Hf2Sn2S3Se5 in Cm, sheet, 2 layers; PBE+D3(BJ); electron band mass 0.59 mₑ
CdIn2S4 in I-4; DFT (PBEsol); electron band mass 0.18 mₑ [observed: CdIn2S4 (Fd-3m): electron mass = 0.18 m_e]
WMoTeSSe2 in Pm; optB88-vdW (remark: doubtful); electron band mass 0.57 mₑ
Janus SnSSe; PBE+D3(BJ); electron band mass 0.32 mₑ
Ga2SeS in R3m, sheet, 3 layers; DFT (PBE) (remark: doubtful); electron band mass 0.18 mₑ
Ta₂NbVO₁₀ (tantalum niobium vanadium oxide) in Pm, monoclinic; r2SCAN meta-GGA (remark: doubtful); electron band mass 0.93 mₑ
Pb₈SeS₇, free-standing 2D crystal; optB88-vdW; electron band mass 0.17 mₑ
ZnCd₃As₈ (zinc cadmium arsenide) in C222, orthorhombic; DFT (PBEsol) (remark: doubtful: the gap is so narrow that the bands may be inverted); electron band mass 0.20 mₑ
Sc₂TaNbN₄O₂ in Amm2, orthorhombic; r2SCAN meta-GGA (remark: doubtful); electron band mass 0.47 mₑ
Mg₃ZnSi₄N₈ in P1, triclinic; optB88-vdW; electron band mass 0.35 mₑ
ScAgP₂S₆ in P3̄1c, trigonal, free-standing 2D crystal, 2 layers; DFT-LDA; electron band mass 1.81 mₑ
Sn₂Ge₆S₃Se₅ in Pm, monoclinic, free-standing 2D crystal, 2 layers; rev-vdW-DF2 (remark: doubtful); electron band mass 0.79 mₑ